DFT results

Compound; Symmetry; Theory; Result
Ni8Ir2Ge; C2/m; r2SCAN; net magnetic moment μ 0.42 μB/atom
Nb4GaC2S; P-6m2; r2SCAN; "reflectance (λ = 450 nm) 48 %; reflectance (λ = 550 nm) 48 %; reflectance (λ = 633 nm) 50 %; reflectance (λ = 650 nm) 52 %"
NbCo4Ga; F-43m; r2SCAN; "Nb 4d orbital occupancy per atom 4.4; occupied Nb 4d band centre relative to EF -3.01 eV; Co 3d orbital occupancy per atom 7.8; occupied Co 3d band centre relative to EF -2.88 eV; Ga 4s orbital occupancy per atom 1.2; occupied Ga 4s band centre relative to EF -7.78 eV"
BaNi(SO4)2; C2/m; r2SCAN+U; single-crystal elastic constant C46 -3.7 GPa
Y6RuS4; Cmcm; r2SCAN; "NN Y–S separation 2.72 Å; NN Y–Ru separation 2.75 Å"
Hf6NiSi2; P-62m; r2SCAN; "average QTAIM charge of Hf 1.00 e; average QTAIM charge of Ni -2.09 e; average QTAIM charge of Si -1.95 e"
La8Ir3Pt2; P-1; r2SCAN; "Pt 5d orbital occupancy per atom 8.9; occupied Pt 5d band centre relative to EF -3.63 eV"
AgCd3Hf3F20; P63/m; r2SCAN; formation energy from the elements -3.24 eV/atom
Li2WSi2O7; P-1; HSE06; largest magnitude of the magnetisation integrated over one W-centred atomic sphere 0.91 Bohr magnetons
Cs2SeS2; Cmc21; r2SCAN+rVV10; "electron effective mass for density of states calculations 0.92 m_0; effective conduction band density of states (300 K) 2.2e+19 per cm³; energy difference between the first and second conduction bands 0.96 eV; hole mass 4.8 m_0; hole DOS mass mdh 5.8 m_0; effective density of states for holes at T = 300 K 3.5e+20 per cm³"
C16H14O6; Pba2; r2SCAN+rVV10 shifted to the HSE06 gap; "na(589 nm) 2.09; refractive index at 589 nm for light polarized along b 2.18; refractive index along the c axis at 589 nm 1.71"
SrPdAgSi2; I-4m2; r2SCAN; formation energy from the elements -0.51 eV/atom
Sc3As2Te; I4/mmm; r2SCAN; theoretical E_gap 0.00 eV
Nb3Fe8Zn; R3m; r2SCAN; "mean Nb Bader volume 14.8 Å³; mean Fe Bader volume 12.7 Å³; mean Zn Bader volume 13.4 Å³"
NpZr3N6; R-3; r2SCAN; "effective density of states for holes at T = 300 K 9.1e+20 per cm³; energy offset ΔE to the next same-spin valence band 0.26 eV; magnitude of the VBM offset between spin channels 0.10 eV"
Cr2ZrSbO8; Cmmm; r2SCAN+U; magnetic moment on the chromium atom 2.21 Bohr magnetons